Computed values

- SiH(CH3)3/Co(0001) adsorption system: detailed balance with unit sticking on rev-vdW-DF2 (remark: this method missed its lab check on binding energies; some starts fell apart, so it may be short-lived) log10(kd/s⁻¹) for desorption at 200 °C 11.3, log10(kd/s⁻¹) for desorption at 300 °C 11.8, log10(kd/s⁻¹) for desorption at 400 °C 12.2
- AlF3/Rh(111) adsorption system: detailed balance with unit sticking on r2SCAN+rVV10//rev-vdW-DF2 (remark: the same calculation in rev-vdW-DF2 missed its lab check on binding energies; the slab's lower magnetic state isn't used) log10(kd/s⁻¹) for desorption at 200 °C -1.4, log10(kd/s⁻¹) for desorption at 300 °C 1.6, log10(kd/s⁻¹) for desorption at 400 °C 3.7
- cyclo[C(CH2CH3)(SiH3)CHCHCHCH] on the Ni termination of δ-Ni2Si(100) (cell axes b < a < c): detailed balance with unit sticking on RPBE//rev-vdW-DF2 (remark: the same calculation in rev-vdW-DF2 missed its lab check on binding energies) log10(kd/s⁻¹) for desorption at 200 °C 4.6, log10(kd/s⁻¹) for desorption at 300 °C 7.3, log10(kd/s⁻¹) for desorption at 400 °C 9.1
- CH3OH adsorbed on Al/Rh-terminated RhAl(110): detailed balance with unit sticking on optB88-vdW//rev-vdW-DF2 (remark: the same calculation in rev-vdW-DF2 missed its lab check on binding energies) log10(kd/s⁻¹) for desorption at 200 °C 8.7, log10(kd/s⁻¹) for desorption at 300 °C 9.8, log10(kd/s⁻¹) for desorption at 400 °C 10.7
- surface ring cyclo[CH2CH2CH2CH2CH2] on Si-terminated PtSi(011) (in the setting with b < a < c): detailed balance with unit sticking on optB88-vdW//rev-vdW-DF2 (remark: the same calculation in rev-vdW-DF2 missed its lab check on binding energies) log10(kd/s⁻¹) for desorption at 200 °C 10.5, log10(kd/s⁻¹) for desorption at 300 °C 11.4, log10(kd/s⁻¹) for desorption at 400 °C 11.9
- MoOF2 adsorbed on Mo(110): detailed balance with unit sticking on optB88-vdW//rev-vdW-DF2 (remark: the same calculation in rev-vdW-DF2 missed its lab check on binding energies; some starts fell apart, so it may be short-lived) log10(kd/s⁻¹) for desorption at 200 °C -28.2, log10(kd/s⁻¹) for desorption at 300 °C -20.1, log10(kd/s⁻¹) for desorption at 400 °C -14.4
- CO2 adsorbed on Si-terminated CoSi2(111): detailed balance with unit sticking on optB88-vdW//rev-vdW-DF2 (remark: the same calculation in rev-vdW-DF2 missed its lab check on binding energies) log10(kd/s⁻¹) for desorption at 200 °C 10.4, log10(kd/s⁻¹) for desorption at 300 °C 11.5, log10(kd/s⁻¹) for desorption at 400 °C 12.2
- MeCpH adsorbed on Ru(0001), MeCpH: 1-methylcyclopentadiene: detailed balance with unit sticking on RPBE//rev-vdW-DF2 (remark: the same calculation in rev-vdW-DF2 missed its lab check on binding energies) log10(kd/s⁻¹) for desorption at 200 °C 11.5, log10(kd/s⁻¹) for desorption at 300 °C 12.7, log10(kd/s⁻¹) for desorption at 400 °C 13.5
- SiI3OC(CH3)(CHC(CH3)(O)) adsorbed on Ru/Si-terminated CsCl-type RuSi(110): detailed balance with unit sticking on r2SCAN+rVV10//rev-vdW-DF2 (remark: the same calculation in rev-vdW-DF2 missed its lab check on binding energies; a lower, chelated state may have been missed) log10(kd/s⁻¹) for desorption at 200 °C 1.9, log10(kd/s⁻¹) for desorption at 300 °C 5.1, log10(kd/s⁻¹) for desorption at 400 °C 7.3
- AlI adsorbed on Al-terminated Al3Ti(110): detailed balance with unit sticking on RPBE//rev-vdW-DF2 (remark: the same calculation in rev-vdW-DF2 missed its lab check on binding energies) log10(kd/s⁻¹) for desorption at 200 °C -2.9, log10(kd/s⁻¹) for desorption at 300 °C 0.4, log10(kd/s⁻¹) for desorption at 400 °C 2.7
- Si3H8 adsorbed on Si-terminated ZrSi2(021) (axes c < a < b): detailed balance with unit sticking on r2SCAN+rVV10//rev-vdW-DF2 (remark: the same calculation in rev-vdW-DF2 missed its lab check on binding energies; a pose with a barely broken bond is lower; some starts fell apart, so it may be short-lived) log10(kd/s⁻¹) for desorption at 200 °C 10.1, log10(kd/s⁻¹) for desorption at 300 °C 11.4, log10(kd/s⁻¹) for desorption at 400 °C 12.3
- WOCl3 adsorbed on Si-terminated t-WSi2(112): detailed balance with unit sticking on optB88-vdW//rev-vdW-DF2 (remark: the same calculation in rev-vdW-DF2 missed its lab check on binding energies; the surface itself rearranges; some starts fell apart, so it may be short-lived) log10(kd/s⁻¹) for desorption at 200 °C -11.9, log10(kd/s⁻¹) for desorption at 300 °C -6.5, log10(kd/s⁻¹) for desorption at 400 °C -2.7
- Ti(N(CH3)2)3Cp adsorbed on Si-terminated C54-TiSi2(111): detailed balance with unit sticking on optB88-vdW//rev-vdW-DF2 (remark: the same calculation in rev-vdW-DF2 missed its lab check on binding energies) log10(kd/s⁻¹) for desorption at 200 °C 6.8, log10(kd/s⁻¹) for desorption at 300 °C 9.1, log10(kd/s⁻¹) for desorption at 400 °C 10.7
- MoOBr4 adsorbed on the Si-terminated Mo3Si(110) surface: detailed balance with unit sticking on r2SCAN+rVV10//rev-vdW-DF2 (remark: the same calculation in rev-vdW-DF2 missed its lab check on binding energies) log10(kd/s⁻¹) for desorption at 200 °C -23.8, log10(kd/s⁻¹) for desorption at 300 °C -16.5, log10(kd/s⁻¹) for desorption at 400 °C -11.5
- SiF2I2 adsorbed on Si-terminated t-MoSi2(112): detailed balance with unit sticking on rev-vdW-DF2 (remark: this method missed its lab check on binding energies) log10(kd/s⁻¹) for desorption at 200 °C 11.8, log10(kd/s⁻¹) for desorption at 300 °C 12.6, log10(kd/s⁻¹) for desorption at 400 °C 13.2
- CH3N(CH3)CCH on Al/Ni-terminated NiAl(110): detailed balance with unit sticking on RPBE//rev-vdW-DF2 (remark: the same calculation in rev-vdW-DF2 missed its lab check on binding energies) log10(kd/s⁻¹) for desorption at 200 °C 4.3, log10(kd/s⁻¹) for desorption at 300 °C 6.7, log10(kd/s⁻¹) for desorption at 400 °C 8.3
- CO on the Al-terminated (001) surface of θ-phase CuAl2: detailed balance with unit sticking on optB88-vdW//rev-vdW-DF2 (remark: the same calculation in rev-vdW-DF2 missed its lab check on binding energies) log10(kd/s⁻¹) for desorption at 200 °C 7.9, log10(kd/s⁻¹) for desorption at 300 °C 9.5, log10(kd/s⁻¹) for desorption at 400 °C 10.5
- CO2 on Hf/N-terminated HfN(100): detailed balance with unit sticking on optB88-vdW//rev-vdW-DF2 (remark: the same calculation in rev-vdW-DF2 missed its lab check on binding energies; the program warned about an electronic state) log10(kd/s⁻¹) for desorption at 200 °C -3.1, log10(kd/s⁻¹) for desorption at 300 °C 0.2, log10(kd/s⁻¹) for desorption at 400 °C 2.5
- AlH2(EtCp) adsorbed on Al/Ir-terminated IrAl(110): detailed balance with unit sticking on optB88-vdW//rev-vdW-DF2 (remark: the same calculation in rev-vdW-DF2 missed its lab check on binding energies; a bond is so stretched that an adsorbate may be little more than its pieces; a pose with a barely broken bond is lower; some starts fell apart, so it may be short-lived) log10(kd/s⁻¹) for desorption at 200 °C -15.7, log10(kd/s⁻¹) for desorption at 300 °C -9.8, log10(kd/s⁻¹) for desorption at 400 °C -5.7
- C(CHCH3)CHCHCHCH ring adsorbed on Ni/Si-terminated NiSi(111): detailed balance with unit sticking on RPBE//rev-vdW-DF2 (remark: the same calculation in rev-vdW-DF2 missed its lab check on binding energies) log10(kd/s⁻¹) for desorption at 200 °C 9.4, log10(kd/s⁻¹) for desorption at 300 °C 11.1, log10(kd/s⁻¹) for desorption at 400 °C 12.2
- Al(C2H5)2Cl on Al/Sc-terminated Al3Sc(111): detailed balance with unit sticking on r2SCAN+rVV10//rev-vdW-DF2 (remark: the same calculation in rev-vdW-DF2 missed its lab check on binding energies) log10(kd/s⁻¹) for desorption at 200 °C -0.4, log10(kd/s⁻¹) for desorption at 300 °C 2.7, log10(kd/s⁻¹) for desorption at 400 °C 4.9
- Al(Me-AMD)I2 adsorbed on Al/Co-terminated CoAl(110), Me-amd: N,N'-dimethylacetamidinate: detailed balance with unit sticking on RPBE//rev-vdW-DF2 (remark: the same calculation in rev-vdW-DF2 missed its lab check on binding energies; an adsorbate has partly split) log10(kd/s⁻¹) for desorption at 200 °C 0.7, log10(kd/s⁻¹) for desorption at 300 °C 3.8, log10(kd/s⁻¹) for desorption at 400 °C 5.9
- TaBr4 adsorbed on the Al-terminated Al3Ta(110) surface: detailed balance with unit sticking on r2SCAN+rVV10//rev-vdW-DF2 (remark: the same calculation in rev-vdW-DF2 missed its lab check on binding energies) log10(kd/s⁻¹) for desorption at 200 °C -16.7, log10(kd/s⁻¹) for desorption at 300 °C -10.6, log10(kd/s⁻¹) for desorption at 400 °C -6.4
- SiO adsorbed on the Si-terminated TaSi2(10-12) surface: detailed balance with unit sticking on rev-vdW-DF2 (remark: this method missed its lab check on binding energies) log10(kd/s⁻¹) for desorption at 200 °C -11.3, log10(kd/s⁻¹) for desorption at 300 °C -6.5, log10(kd/s⁻¹) for desorption at 400 °C -3.1
- Al-terminated γ-TiAl(110) surface with adsorbed Al(CH3CH(CH2)CH3)2Br: detailed balance with unit sticking on r2SCAN+rVV10//rev-vdW-DF2 (remark: the same calculation in rev-vdW-DF2 missed its lab check on binding energies; some starts fell apart, so it may be short-lived; the slab's lower magnetic state isn't used) log10(kd/s⁻¹) for desorption at 200 °C 1.7, log10(kd/s⁻¹) for desorption at 300 °C 4.7, log10(kd/s⁻¹) for desorption at 400 °C 6.8
- cyclo[C(CHCH3)CHCHCHCH] adsorbed on Si-terminated NiSi2(111): detailed balance with unit sticking on rev-vdW-DF2 (remark: this method missed its lab check on binding energies) log10(kd/s⁻¹) for desorption at 200 °C -4.0, log10(kd/s⁻¹) for desorption at 300 °C 0.0, log10(kd/s⁻¹) for desorption at 400 °C 2.8
- cyclo[CH2CH2CH2CH2CH2CH2] adsorbed on Ir(111): detailed balance with unit sticking on rev-vdW-DF2 (remark: this method missed its lab check on binding energies) log10(kd/s⁻¹) for desorption at 200 °C 7.8, log10(kd/s⁻¹) for desorption at 300 °C 9.1, log10(kd/s⁻¹) for desorption at 400 °C 10.1
- adsorbed NO on ε-TaN(10-11) (N termination): detailed balance with unit sticking on RPBE//rev-vdW-DF2 (remark: the same calculation in rev-vdW-DF2 missed its lab check on binding energies) log10(kd/s⁻¹) for desorption at 200 °C -20.6, log10(kd/s⁻¹) for desorption at 300 °C -14.0, log10(kd/s⁻¹) for desorption at 400 °C -9.4